compound & space group & system & theory & remark & result \\
\hline
a free-standing (100) film of 6 cation layers cut from monoclinic (P21/c) HfO2 & - & with 1 × (O replaced by 2 F) on each face per 27 Å² cell & one-shot HSE06 on r2SCAN+rVV10 orbitals and geometries & not checked against measurements & specific surface energy (mean of both faces, relative to the crystal and free HF and H2O at 0 K) 0.42 J m⁻²; relative energy ΔE with the bulk m-phase (P21/c) and isolated HF and H$_2$O at 0 K as reference states 118.4 meV per cation; oxygen-to-fluorine substitution energy of the bare film per O replaced by 2 F (reactant HF, byproduct H$_2$O, negative if favorable) -2.389 eV; ionisation energy change ΔIE from the bare film (bulk band-edge reference, two-face average) 1.17 eV \\
InGaZnO$_4$ quenched into the amorphous state at 3 K ps⁻¹ & - & In atom (bonded to 5 O; 3.48 Å from the defect) at interstitial H (charge -1; as H on metal; nearest metals Ga at 1.7 Å, Zn at 1.9 Å, Ga at 2.4 Å, Ga at 2.6 Å and Ga at 3.2 Å) & LAK on r2SCAN geometries & such values missed their lab check, which had only other elements; a learned potential made the glass; usually not the lowest form at this charge & ¹¹⁵In NQCC (C_Q) 168 MHz \\
the aqueous cleavage of the In-O bond of In(OH)2(H2O)-OIn(OH)2(H2O) (a cluster model of In2O3) by HO2⁻ (keeping its O-O bond) & - & 3 further explicit waters, etchant at 1 mol/L, a path on which the metal first binds the new group & LC-ωPBE-D3(BJ)/SMD//B3LYP-D4 & this method missed its lab check; no saddle was found, so a constrained structure stands in for it; includes the metal's uptake of water; the metal may hold too few waters; forms with a further bridge, which can be much lower, were left out & G(TS1) − G(separated reactants) for In–O formation at 25 °C -50.7 kJ/mol \\
3C-SiC & F-43m & B$_{C}$ & DD-RSH-CAM & a lower state may be missing; this method missed its lab check on levels & zero-phonon line (ZPL) for electron capture at q = 0 1.60 eV; lattice reorganization energy λ (e⁻ capture, initial q = 0) 0.39 eV; average phonon energy for electron capture in charge state 0 88 meV; lower bound on the electron–phonon coupling strength (Huang–Rhys S) for electron capture at defect charge 0 4.4; classical barrier for nonradiative electron capture in the 0 charge state 0.94 eV; emission peak energy for radiative electron capture in charge state 0 1.21 eV \\
a-SiO$_2$ (4.1 OH/nm²) & - & reaction MeSH → SMe* + H* (by S-H scission, opening one of the surface's Si-O bonds; MeSH = methanethiol), 1.45 nm² cell & rev-vdW-DF2//r2SCAN+rVV10 & not checked against measurements; one patch of a glass that a learned potential made; the slab has a lower form & energy change of reaction from isolated reactants to adsorbed products 0.16 eV \\
bixbyite-structure In$_2$O$_3$(111) fluorinated to 3.4 F per nm² & - & reaction In(hfac)2* + F* + Hhfac(g) → In(hfac)3* + HF(g) at a top In atom (originally bonded to 3 O and 3 F), 1.78 nm² cell & RPBE//r2SCAN+rVV10 & not checked against measurements; a state may be metastable & energy of reaction for ligand uptake 0.96 eV \\
surface-hydroxylated α-Al$_2$O$_3$(0001) with bridge-bonded OH at an areal density of 15.3 nm⁻² & - & band of the antisymmetric Hf-O stretch of O bonded to two Al and Hf (mixed with the skeletal bend at Al bonded to six O; one mode per cell) at the reacting site after the step O-H* + O-HfCl3* → (O)2HfCl2* + HCl (earlier: HfCl4 binds at O-H and loses Cl as HCl), 1.4 nm² cell & DFT (PBEsol) & the product may have lower forms & avg. bond length (stretching bonds) 1.923 Å \\
one Ni atom filling a single Co vacancy 1.9 Å beneath the Co/Si-terminated (110) facet of CoSi$_2$ & - & - & BEEF-vdW on rescaled rev-vdW-DF2 geometries & the same calculation in rev-vdW-DF2 missed its lab check on pure metals & substitution energy (Ni taken from ferromagnetic solid Ni, Co returned to ferromagnetic solid Co) 0.01 eV; solute segregation energy (zero at the corresponding site 3.8 Å deep, negative where this site is more stable) -0.04 eV \\